Computed values

Ba2BiSbS5 in Cmc21 by r²SCAN+rVV10 shifted to the HSE06 gap => refractive index at long wavelengths 2.92, electronic permittivity 8.54, refractive index at 589 nm 3.76, birefringence at long wavelengths 0.144, birefringence at 589 nm 0.415, onset of direct absorption at 1 per μm 1.73 eV
PtPdLa2Sb2 in P3m1 by r²SCAN+rVV10 => wavelength (dip in reflectance) 500 nm, reflectance (dip in reflectance) 38 %
C28H32Cl2MnN8O2 in P-1 by r²SCAN+rVV10 => elastic constant (C44) 7.8 GPa, elastic constant (C55) 7.4 GPa, elastic constant (C66) 5.3 GPa, elastic constant (C14) -0.6 GPa, elastic constant (C15) -0.8 GPa, elastic constant (C16) -0.6 GPa
KVO2(IO3)2 in P21/c by HSE06 => calculated least direct gap 4.23 eV, calculated band gap with spin-orbit coupling 4.18 eV, calculated least direct gap with spin-orbit coupling 4.22 eV
simmonsite AlLiNa2F6 by r²SCAN => mean Bader charge (Na) 0.91 e, mean Bader charge (Li) 0.92 e, mean Bader charge (Al) 2.63 e, mean Bader charge (F) -0.90 e
C7H13N3O5 in P21 by r²SCAN+rVV10 => electrons per atom (filled shells, C 2p) 2.6, band centre from the valence band top (filled shells, C 2p) -5.28 eV, electrons per atom (filled shells, H 1s) 0.6, band centre from the valence band top (filled shells, H 1s) -5.24 eV, electrons per atom (filled shells, O 2p) 4.7, band centre from the valence band top (filled shells, O 2p) -3.55 eV
MnLiFr2O4 in Cmc21 by r²SCAN+U => mean Bader charge (Fr) 0.87 e, mean Bader charge (Li) 0.90 e, mean Bader charge (Mn) 1.94 e, mean Bader charge (O) -1.14 e
Mg2K2SbAs in P4mm by r²SCAN+rVV10 => calculated least direct gap with spin-orbit coupling 1.48 eV
Rb2TiI2Cl4 in I4/mmm by r²SCAN+rVV10 shifted to the HSE06 gap => refractive index at 589 nm (across c) 2.18, refractive index at 589 nm (along c) 2.41
MnNbTi2 in P4/mmm by r²SCAN => mean interband ε2 from 800 to 2500 nm 41
Ca2CuO2Br in R-3m by r²SCAN => hole mass (in the ab plane) 16 m_e
Fe(SO4)2 in C2/m by r²SCAN => mean spins with what they induce (Fe) 3.98 μB